DFT results

r2SCAN predicts that a Sn atom occupying a Si lattice site (Sn_Si) (5-fold site) in SrPdSi3 (No. 107) (substitution level 1/27) (remark: doubtful: the k-mesh, or the interpolation on it, may be too coarse) has a length of lattice vector c of 10.09 Å. r2SCAN predicts that Pb substituting for Mg in Ca2MgCu2 (P-3m1) (1 in 6) (remark: doubtful) has a length of lattice vector c of 7.904 Å. r2SCAN gives a Cl atom occupying a P lattice site (Cl_P) in TaP (No. 109) (substitution level 1/18) (remark: doubtful: the k-mesh, or the interpolation on it, may be too coarse) a length of lattice vector c of 11.38 Å. Experimentally, unstrained As (α (A7), R-3m) has a = 3.76, c = 10.55 Å (hexagonal axes). rev-vdW-DF2 gives rhombohedral As (biaxially strained by +2.4% in the (0001) plane) (remark: doubtful) a length of lattice vector c of 10.16 Å. r2SCAN gives a Se atom occupying a Si lattice site (Se_Si) (site 1 of 2) in keatite (SiO2) (No. 96) (substitution level 1/12) (remark: doubtful) a length of lattice vector c of 8.918 Å and a volume change per atom of -4.819 %. r2SCAN predicts that a Ru atom occupying a vanadium lattice site (Ru_V) in tetragonal scheelite BiVO4 (No. 88) (substitution level 1/4) has a length of lattice vector c of 11.45 Å, an average bond length at the dopant site (4 nearest neighbors) of 1.881 Å and a volume change per atom of 0.464 %. PBEsol gives a W atom occupying a Sn lattice site (W_Sn) in Sn2TiO4 (No. 135) (substitution level 1/8) a length of lattice vector c of 5.972 Å, an average bond length at the dopant site (3 nearest neighbors) of 1.836 Å and a volume change per atom of -2.638 %. r2SCAN predicts that CaHgGe (No. 129) (remark: doubtful) has a length of lattice vector c of 7.150 Å. r2SCAN predicts that Sn substituting for Cu in chalcopyrite CuGaTe2 (I-42d) (1 in 8) has a length of lattice vector c of 12.30 Å, an average bond length at the dopant site (4 nearest neighbors) of 3.016 Å and a volume change per atom of 3.492 %. r2SCAN gives KAgSiF6 (No. 149) (remark: doubtful) a length of lattice vector c of 5.007 Å. HSE06 predicts that As substituting for O in HfGeO4 (I41/a) (1 in 16) has a length of lattice vector c of 11.12 Å, an average nearest-neighbor distance at the doped site of 2.152 Å and a volume change per atom of 11.83 %. r2SCAN gives an In atom occupying an Au lattice site (In_Au) (8-fold site) in Zr4NbAu3 (No. 123) (substitution level 1/12) (remark: doubtful) a length of lattice vector c of 14.60 Å. HSE06 predicts that a S atom occupying an O lattice site (S_O) (site 1 of 2) in Mg3WO6 (No. 148) (x_S = 8.33%) has a length of lattice vector c of 10.51 Å, an average bond length at the dopant site (4 nearest neighbors) of 2.426 Å and a volume change per atom of 10.04 %. r2SCAN predicts that a Sb atom occupying an Ag lattice site (Sb_Ag) in Ag3NO3Se (No. 161) (substitution level 1/12) has a length of lattice vector c of 11.83 Å, an average bond length at the dopant site (2 nearest neighbors) of 2.185 Å and a volume change per atom of 2.653 %. r2SCAN gives a Zr atom occupying a Cu lattice site (Zr_Cu) in BaCu2O2 (No. 141) (substitution level 1/12) a length of lattice vector c of 9.875 Å, an average bond length at the dopant site (2 nearest neighbors) of 2.036 Å and a volume change per atom of 4.344 %. PBEsol predicts that a Ga atom occupying a Pd lattice site (Ga_Pd) in TiPdSi2 (No. 123) (x_Ga = 12.5%) has a length of lattice vector c of 3.546 Å, an average bond length at the dopant site (12 nearest neighbors) of 2.728 Å and a volume change per atom of 0.603 %. r2SCAN gives Sn substituting for As in CuGa2AsSe2 (I-4m2) (1 in 9) (remark: doubtful) a length of lattice vector c of 16.97 Å. r2SCAN predicts that a Cd atom occupying a Pd lattice site (Cd_Pd) (next to 8 Pd and 4 Sn) in Pd2AgSn (No. 123) (substitution level 1/16) has a length of lattice vector c of 8.648 Å, an average bond length at the dopant site (12 nearest neighbors) of 2.888 Å and a volume change per atom of 1.305 %. r2SCAN gives a F atom occupying a N lattice site (F_N) in delta-WN (No. 187) (x_F = 25%) a length of lattice vector c of 2.925 Å and a volume change per atom of 7.543 %. r2SCAN+D3(BJ) gives a Sb atom occupying a Se lattice site (Sb_Se) (site 2 of 6) in HfZr3Se6Te2 (No. 156) (substitution level 1/24) (remark: doubtful) a length of lattice vector c of 25.36 Å. r2SCAN predicts that a Pb atom occupying a Bi lattice site (Pb_Bi) in Bi2Sb2Te3 (No. 166) (substitution level 1/8) (remark: doubtful) has a length of lattice vector c of 43.38 Å. r2SCAN gives a Ge atom occupying a N lattice site (Ge_N) in chalcopyrite-type CuPN2 (x_Ge = 25%) a length of lattice vector c of 7.871 Å, an average bond length at the dopant site (2 nearest neighbors) of 2.338 Å and a volume change per atom of 27.94 %. r2SCAN gives Ba3SrTaNbO9 (No. 156) (remark: doubtful: two programs disagree under PBEsol) a length of lattice vector c of 7.618 Å.